{"compound": "Rh", "space_group": "Fm-3m, #225", "system": "freestanding 1.14-nm-thick (100)-oriented thin film, thickness of 6 atomic planes", "method": "PBEsol on rescaled r2SCAN geometries", "density of states at the Fermi level [states/(eV atom)]": 1.28}
{"compound": "molybdenum silicide MoSi2", "space_group": "I4/mmm, #139", "system": "freestanding 1.81-nm-thick (110)-oriented thin film, 8 atomic planes, ordered array of 5.6 N adatoms per nm² on the upper surface", "method": "PBEsol on rescaled r2SCAN geometries", "density of states at the Fermi level (per atom of the conductor) [states/(eV atom)]": 0.284}
{"compound": "Ag", "space_group": "Fm-3m", "system": "free-standing 3.08 nm thick (111) film, 13 atomic layers", "method": "RPBE on rescaled r2SCAN geometries", "density of states at the Fermi level [states/(eV atom)]": 0.288}
{"compound": "niobium silicide NbSi2", "space_group": "P6222, #180", "system": "randomly distributed Nb vacancies, concentration 10% on the niobium sublattice, 3.2 per 100 sites overall", "method": "LDA on PBEsol geometries", "density of states at the Fermi level [states/(eV atom)]": 0.30}
{"compound": "Al", "space_group": "Fm-3m, #225", "system": "free-standing wire, 1.51 nm across and running along [100],, 45-atom repeat unit", "method": "RPBE on rescaled r2SCAN geometries", "density of states at the Fermi level [states/(eV atom)]": 0.368}
{"compound": "TiSi2", "space_group": "Fddd", "system": "free-standing 0.87 nm thick (111) film, with a the shortest axis and c the longest, 14 atomic layers, both faces Si-terminated and cut 0.28 Å above the next Si layer", "method": "PBEsol on rescaled r2SCAN geometries", "remark": "partly reconstructed from the ideal cut", "density of states at the Fermi level [states/(eV atom)]": 0.537}
{"compound": "CoAl intermetallic", "space_group": "Pm-3m, #221", "system": "randomly distributed Co vacancies, concentration 12% on the cobalt sublattice, 6.1 per 100 sites overall", "method": "r2SCAN on PBEsol geometries", "density of states at the Fermi level [states/(eV atom)]": 0.31}
{"compound": "nickel silicide NiSi2", "space_group": "Fm-3m, #225", "system": "oxygen atoms inserted at random interstitial positions, concentration of 5.8 per 100 host sites", "method": "r2SCAN on PBEsol geometries", "remark": "not fully relaxed", "density of states at the Fermi level [states/(eV atom)]": 0.26}
{"compound": "Cu", "space_group": "Fm-3m", "system": "free-standing 0.76 nm thick (110) film, 6 atomic layers, with 5.5 H atoms/nm² adsorbed in an ordered layer on the top face", "method": "PBEsol on rescaled r2SCAN geometries", "density of states at the Fermi level (per atom of the conductor) [states/(eV atom)]": 0.247}
{"compound": "cobalt silicide CoSi2", "space_group": "Fm-3m, #225", "system": "freestanding 0.38-nm-thick (110)-oriented thin film, thickness of 2 atomic planes", "method": "DFT (r2SCAN)", "density of states at the Fermi level [states/(eV atom)]": 0.548}
{"compound": "tantalum nitride TaN", "space_group": "P-6m2, #187", "system": "free-standing wire, 0.43 nm across and running along [2-1-10],, 4 atoms per unit cell, composition Ta2N2", "method": "DFT (r2SCAN)", "remark": "magnetic here, unlike the bulk, perhaps spuriously", "density of states at the Fermi level [states/(eV atom)]": 0.270}
{"compound": "CuAl2 intermetallic", "space_group": "I4/mcm, #140", "system": "freestanding 0.99-nm-thick (110)-oriented thin film, ordered oxygen adsorption at 4.9 atoms/nm² on the upper face of a slab of 9 atomic planes, each side ending in Al initially 1.35 Å from the Al plane beneath", "method": "RPBE on rescaled r2SCAN geometries", "density of states at the Fermi level (per atom of the conductor) [states/(eV atom)]": 0.390}
{"compound": "Pt", "space_group": "Fm-3m, #225", "system": "freestanding 0.68-nm-thick (111)-oriented thin film, thickness of 3 atomic planes", "method": "PBEsol + non-self-consistent spin-orbit coupling", "density of states at the Fermi level [states/(eV atom)]": 1.63}
{"compound": "NiAl intermetallic", "space_group": "Pm-3m, #221", "system": "oxygen atoms inserted at random interstitial positions, concentration of 6.1 per 100 host sites", "method": "LDA on PBEsol geometries", "remark": "not fully relaxed", "density of states at the Fermi level [states/(eV atom)]": 0.38}
{"compound": "Ru2Al3 intermetallic", "space_group": "I4/mmm, #139", "system": "randomly distributed Al vacancies, concentration 5% on the aluminum sublattice, 3.0 per 100 sites overall", "method": "DFT-PBEsol", "density of states at the Fermi level [states/(eV atom)]": 0.41}
{"compound": "HfSi2", "space_group": "Cmcm", "system": "randomly placed Hf atoms on Si sites, 5.9 per 100 lattice sites, or 9% of the Si sites", "method": "DFT-PBEsol", "remark": "many defects may have changed form on relaxing; a cell changed shape, which a film might not allow", "density of states at the Fermi level [states/(eV atom)]": 0.32}